Q: What does r²SCAN+rVV10 give for the reaction O-H* + GeH4 → O-GeH3* + H2 on amorphous Al2O3 with 7.2 OH per nm² (1.11 nm² cell) (remark: this method missed its lab check on barriers; a higher saddle may lie on the way; a lower path may exist; one patch of a glass that a learned potential made; other bonds change too; the slab has a lower form)?
A: The transition-state energy (relative to the separated reactants) is 1.24 eV.

Q: What does hybrid DFT (HSE06) give for a substitutional Li impurity in diamond (C) (ground-state structure at each charge state q) (remark: the spin is unsure)?
A: The change in formation energy at a hydrostatic volume change of -1.5% (charge +1, Fermi level at the valence band top) is 240 meV, the change in formation energy at a hydrostatic volume change of +1.5% (charge +1, Fermi level at the valence band top) is -244 meV, the change in formation energy at -2% biaxial strain in the (001) plane in the most favourable orientation (charge +1, Fermi level at the valence band top) is 630 meV, the change in formation energy at +2% biaxial strain in the (001) plane in the most favourable orientation (charge +1, Fermi level at the valence band top) is -384 meV, the change in formation energy at -1% strain under uniaxial stress along [110] in the most favourable orientation (charge +1, Fermi level at the valence band top) is 114 meV and the change in formation energy at +1% strain under uniaxial stress along [110] in the most favourable orientation (charge +1, Fermi level at the valence band top) is -147 meV.

Q: What does ωB97M-V/SMD//B3LYP-D4 give for the aqueous cleavage of the Si-N bond of SiF3-NH2 (a cluster model of silicon nitride) by HF with H3O⁺ (3 further explicit waters, etchant at 1 mol/L, its parts already together, associative path) (remark: this method missed its lab check)?
A: The Gibbs energy of the reactant complex relative to the separated reactants (25 °C) is 33.0 kJ/mol, the Gibbs energy of the first transition state relative to the separated reactants (Si-F forms and 2 H transfers, 25 °C) is 36.7 kJ/mol, the Gibbs energy of the first intermediate relative to the separated reactants (adduct, 25 °C) is -55.3 kJ/mol, the Gibbs energy of the second transition state relative to the separated reactants (Si-O forms, 25 °C) is -52.8 kJ/mol, the Gibbs energy of the second intermediate relative to the separated reactants (adduct, 25 °C) is -71.9 kJ/mol and the Gibbs energy of the third transition state relative to the separated reactants (Si-N breaks and 2 H transfers, 25 °C) is 1.1 kJ/mol.

Q: What does ωB97M-V//ωB97X-D3(BJ) give for the reaction Ta(SiH3)F4⁺(g, rearranged) → Ta(SiH3)F3(g) + F⁺(g) (remark: not checked against measurements)?
A: The dissociation energy at 0 K is 15.05 eV.

Q: What does PBE0-D3(BJ)//ωB97X-D3(BJ) give for the gas-phase dissociative electron attachment e⁻ + EtC≡CEt → CH3CHCCCH2CH3 + H⁻ (parent molecule: 3-hexyne) (remark: not checked against measurements)?
A: The thermochemical threshold energy at 0 K is 2.90 eV.

Task: estimate the DFT (r2SCAN) result for an O atom (bonded to 1 In, 2 Ga and 1 Zn at 1.91 to 2.24 Å) in amorphous In-Ga-Zn-O (In:Ga:Zn = 1:2:1) (quenched, defect-free, sample ID 3) (remark: such values missed their lab check; a learned potential made the glass).
Answer: quadrupole coupling C_Q of ¹⁷O -2.90 MHz and field-gradient asymmetry η 0.48

Q: What does rev-vdW-DF2//r²SCAN+rVV10 give for the reaction SiH2(NEt2)2 → SiH(NEt2)2* + H* (SiH2(NEt2)2 = bis(diethylamino)silane) at a full inhibitor layer of butanethiol (bound by BuSH → C4H9S* + ½ H2; 5.9 per nm²) on bare (110) face of molybdenum (cell footprint 1.54 nm²) (remark: not checked against measurements; a surface atom is drawn up, over an unknown barrier; from a constrained structure, not a true saddle)?
A: The transition-state energy (relative to the separated reactants) is 6.15 eV and the activation barrier (from the adsorbed state) is 6.61 eV.

Q: What does r²SCAN+rVV10 give for a Cl atom (bonded to Mo; one of 2 alike) of intact adsorbed MoOCl4 on TiN(111), with a full layer of O in the places of the next N, and H on one O in three (coverage 1.08 per nm²) (remark: an idealized termination; a bond of the surface opens)?
A: The bond length Cl-Mo is 2.29 Å and the height above the adsorbate-free surface's top heavy atom is 4.1 Å.

Task: estimate the DFT (PBEsol) result for vacancy-compensated N-doped tetragonal ZrO2 (P42/nmc), with N on 3.12% of anion sites and vacancies on 1.56% of O sites (epitaxially constrained to the polar phase's -2% biaxially strained (111) plane, in its own most stable orientation, Zr32O61N2 cell) (remark: not checked against measurements; the tetragonal cell is distorted, and is tetragonal only on average).
Answer: shortest edge of the pseudocubic cell 5.069 Å, middle edge of the pseudocubic cell 5.070 Å and longest edge of the pseudocubic cell 5.153 Å

Q: What does RPBE on r²SCAN geometries give for dissolved Co in ZrB2 (zirconium boride) (space group No. 191) (rich limits from the elemental reference phases or the onset of spontaneous vacancy formation, neglecting secondary compound phases) (remark: the same calculation in r2SCAN missed its lab check; may not be converged with the cell's size; this route is in doubt)?
A: The equilibrium activation energy of diffusion by Zr vacancies, from its most stable site (Zr-rich) is 12.30 eV and the equilibrium activation energy of diffusion by Zr vacancies, from its most stable site (B-rich) is 6.18 eV.

Task: estimate the RPBE on r²SCAN geometries result for vacancy-mediated migration of Li in Ta2N (tantalum nitride) (space group No. 162) (at a Ta lattice site with a paired Ta vacancy, rich limits bounded by the pure elements or by spontaneously forming vacancies, no competing compounds included) (remark: the same calculation in r2SCAN missed its lab check; diffusion in real samples may be far faster).
Answer: activation energy of diffusion with equilibrium vacancies (Ta-rich) 5.43 eV and activation energy of diffusion with equilibrium vacancies (N-rich) 4.26 eV

Task: estimate the HSE06-D3//r²SCAN+rVV10 result for adsorbed NH on alpha-cristobalite SiO2(101), 4.9 single SiOH/nm² (coverage 0.61 × 10¹⁴ cm⁻², molecular state) (remark: the same calculation in r2SCAN+rVV10 missed its lab check; at best metastable, as a reacted form is lower in r2SCAN+rVV10).
Answer: adsorption energy (negative if bound) -0.36 eV

Task: estimate the DFT (r2SCAN) result for an O atom (bonded to 2 Ga and 1 Zn; 2.67 Å from the defect) at interstitial H (charge -1; as a hydroxyl; nearest metals Zn at 2.4 Å, Zn at 2.5 Å, Zn at 2.8 Å, In at 2.9 Å and Ga at 2.9 Å) in amorphous In-Ga-Zn-O (In:Ga:Zn = 1:3:2) (remark: not checked against measurements; a learned potential made the glass; metals trap two of the electrons, and in HSE06 such forms are almost never as stable as charge +1; without the cell's charged background, about 0.2 eV higher per unit of positive charge; with the core hole its sign may differ).
Answer: initial-state O 1s binding-energy shift (relative to its element's mean in the defect-free film) -0.28 eV and initial-state O 1s binding-energy shift (relative to the same atom without the defect) -0.25 eV

Task: estimate the DFT (r2SCAN) result for an O atom (bonded to 1 In, 1 Ga and 1 Zn; 3.53 Å from the defect) at an O vacancy holding two H (charge +2; as one H on metal and a hydroxyl; the missing O was bonded to 2 Ga and 2 Zn; nearest metals Ga at 1.8 Å, Ga at 1.9 Å, Zn at 2.6 Å, Zn at 3.4 Å and Zn at 3.6 Å) in amorphous InGaZnO4 of low density (5.24 g/cm³) (remark: not checked against measurements; a learned potential made the glass; includes a lasting rearrangement of the glass; without the cell's charged background, about 0.2 eV higher per unit of positive charge; with the core hole its sign may differ).
Answer: initial-state O 1s binding-energy shift (relative to its element's mean in the defect-free film) -0.30 eV and initial-state O 1s binding-energy shift (relative to the same atom without the defect) -0.01 eV

Task: estimate the DFT (PBEsol) result for TaNiAs (tantalum nickel arsenide) (space group No. 62) (crystal structure from r2SCAN, cell edges b, a, c in order of increasing length).
Answer: mean Fermi velocity 4.70 ×10⁵ m/s

Task: estimate the ωB97M-V//ωB97X-D3(BJ) result for the gas-phase dissociation Sn(NHMe)(NEtMe)⁻ → Sn(NHMe) + NEtMe⁻ (remark: not checked against measurements).
Answer: dissociation energy at 0 K 2.31 eV

Q: What does hybrid DFT (HSE06) give for V_O in amorphous In-Zn-O (In:Zn = 1:1 at. ratio) (per-site values, averaged) (remark: a learned potential made the glass; not checked against measurements; the RPA puts such levels lower in energy; leaves out sites that trap nothing, so probably too deep for the whole film; some of its traps are shallow in r2SCAN, and may ionise in a larger cell)?
A: The transition level below conduction band (+2/0) is -0.28 eV, the transition level below conduction band (+2/0, after any downhill hop at each charge) is -0.42 eV and the transition level below conduction band (+2/0, with both charges kept at one site) is -0.13 eV.

Q: What does optB88-vdW//rev-vdW-DF2 give for the elementary step CH3N* + * → CH2N* + H* on Ir(111) (remark: the same calculation in rev-vdW-DF2 missed its lab check)?
A: The activation barrier from the adsorbed reactant is 1.12 eV.

Q: What does ωB97X-D3(BJ) give for gaseous Hf(OSiH3)CpCl2?
A: The dipole moment is 3.93 D.

Task: estimate the ωB97X-D3(BJ) result for the product complex for the gas-phase ligand-exchange reaction IrCl3 + Zn(C2H5)2 → Ir(C2H5)Cl2 + Zn(C2H5)Cl (triplet spin state).
Answer: Ir-Cl distance (bond that the reaction breaks) 2.45 Å, Ir-Cl Mayer bond order (bond that the reaction breaks) 0.46, Zn-C distance (bond that the reaction breaks) 4.95 Å, Zn-C Mayer bond order (bond that the reaction breaks) 0.00, Ir-C distance (bond that the reaction forms) 2.03 Å and Ir-C Mayer bond order (bond that the reaction forms) 0.99

Q: What does r²SCAN+rVV10 give for the band of the rock of CH3 bonded to C (mixed with the rock of CH3 bonded to N; C-C stretch of CH3 bonded to C; the highest in wavenumber of 3 such; 4 modes per cell) at the reacting site after the step O-H* + Hf(NEtMe)4 → O-Hf(NEtMe)3* + HNEtMe on (2×1)-reconstructed Si(100) surface with each dimer capped by one OH and one H and all OH on the same side of the row (cell covering 1.2 square nanometres) (remark: not checked against measurements; this method's intensities are noisy on Si and Ge, and weak ones by twofold or more; the product may have lower forms)?
A: The infrared intensity (per cell, field normal to the surface) is 11 km/mol.

Q: What does B3LYP-D4/C-PCM with no outer waters give for the [Co(C2H8N2)(OH)(H2O)2]⁺ cation in water (trigonal bipyramidal, quartet, ligand bound by 2 amine N; ligand, in any protonation state: ethylenediamine)?
A: The shortest bond length from Co to the ligand's amine N is 2.110 Å, the longest bond length from Co to the ligand's amine N is 2.138 Å, the bond length from Co to hydroxide is 1.926 Å, the shortest bond length from Co to water is 2.089 Å and the longest bond length from Co to water is 2.292 Å.

Task: estimate the LC-ωPBE-D3(BJ)/SMD//B3LYP-D4 result for the Si–N bond-breaking step in wet etching of silicon nitride by aqueous HF in the presence of H3O⁺ (SiH-NH at one corner of a Si4(NH)6 cage cluster, H at the others) (associative route in 1 M pre-associated etchant with 3 extra explicit solvent waters) (remark: this method missed its lab check; in ωB97M-V/SMD the path only runs downhill; the change with temperature is unreliable; ωB97M-V's Si-N barriers are far below those from measured etch rates).
Answer: log10 of the Eyring rate per bond in s⁻¹ (80 °C, 1 mol/L of preassociated etchant) 12.6

Q: What does hybrid DFT (HSE06) give for the C-vacancy pair (C_Si–V_N) in β-Si3N4 (charge -2, spin 1/2, on the N site with 3 Si at a mean 1.74 Å, about C1 symmetry, nucleus: Si with 3 N at 1.80 to 2.03 Å and 1 C at 1.97 Å, 1.97 Å from the atom with the most spin)?
A: The net spin on the atom (in its Voronoi cell) is 0.019 electrons, the net s spin on the atom (in its PAW sphere) is 0.003 electrons, the net p spin on the atom (in its PAW sphere) is -0.005 electrons and the net d spin on the atom (in its PAW sphere) is 0.005 electrons.

Q: What does PBEsol on rescaled r²SCAN geometries give for a free-standing 1.25 nm diameter [100] nanowire of NbAs (niobium arsenide) (space group No. 109) (24-atom Nb12As12 repeat unit) (remark: not checked against measurements; partly reconstructed from the ideal cut)?
A: The excess energy over the bulk crystal (0 K) is 0.641 eV/atom and the excess energy per nominal surface area (0 K) is 1.84 J/m².

Task: estimate the DFT (r2SCAN) result for P replacing O in cubic In2O3 (net charge +5, off-centre P in the optimised geometry, akin to an interstitial with an adjacent vacancy) (remark: rough, as an atom is too loosely held to be harmonic).
Answer: on-site force constant of P (softest direction) 36.4 eV/Å², on-site force constant of P (intermediate direction) 38.2 eV/Å² and on-site force constant of P (stiffest direction) 41.2 eV/Å²

Q: What does ωB97M-V//ωB97X-D3(BJ) give for the gas-phase dissociation Ga(MeCp)Me⁻ (rearranged) → Ga(MeCp) + CH3⁻ (remark: not checked against measurements)?
A: The dissociation energy at 0 K is 1.86 eV.

Q: What does r²SCAN on r²SCAN+rVV10 geometries give for the reaction Si-CH3 + H2O → Si-OH + CH4 of one molecule with one Si-CH3 bond in hydrogenated amorphous silicon carbonitride (SiCN:H) with 39% H (modelled as Si36N22C28H54) (at one 1.85 Å bond picked for a low product, with the attacked Si bonded to 2 N and 2 C, and the leaving C to 3 H and 1 Si at angles of 108°, 110° and 114° to the bond) (remark: the same calculation in r2SCAN+rVV10 missed its lab check on reaction energies; the glass is a bond-switching model)?
A: The reaction energy (from the free gas and the empty glass, with the by-product removed to the gas, negative if favourable) is -1.85 eV.

Task: estimate the ωB97M-V/SMD//B3LYP-D4 result for the intermediate in the aqueous cleavage of the Si-As bond of SiH2(OH)-AsH2 (a cluster model of arsenic-doped silicon) by HF (3 further explicit waters, etchant at 1 mol/L, associative path; at this point: adduct).
Answer: Si-As Wiberg bond order (bond to the leaving group) 0.74, intrinsic atomic orbital charge on the central Si 1.14 e, intrinsic atomic orbital charge on the leaving As -0.31 e and Si-F Wiberg bond order (new bond) 0.40

Task: estimate the hybrid DFT (HSE06) result for BaIr2P2 (barium iridium phosphide) (space group No. 139) (geometry optimized at the r²SCAN level).
Answer: product ρλ of resistivity and mean free path (constant mean free path, along a) 15.1 ×10⁻¹⁶ Ω m², product ρλ of resistivity and mean free path (constant mean free path, along c) 15.7 ×10⁻¹⁶ Ω m² and product ρλ of resistivity and mean free path (constant mean free path, from the conductivity's mean over directions) 15.3 ×10⁻¹⁶ Ω m²

Q: What does rev-vdW-DF2 give for W(110) with adsorbed BH3 (remark: this method missed its lab check on binding energies)?
A: The harmonic free energy of adsorption at 10 Pa (200 °C) is -1.94 eV, the harmonic free energy of adsorption at 10 Pa (300 °C) is -1.69 eV and the harmonic free energy of adsorption at 10 Pa (400 °C) is -1.44 eV.

Task: estimate the ωB97X-D3(BJ) result for the gas-phase protolysis RuCl4 + CH3OH → Ru(CH3O)Cl3 + HCl (remark: a ground state's spin is unsure).
Answer: reaction entropy at 298 K and 1 bar 0.1 J/(mol K) and zero-point contribution to the reaction enthalpy -10.3 kJ/mol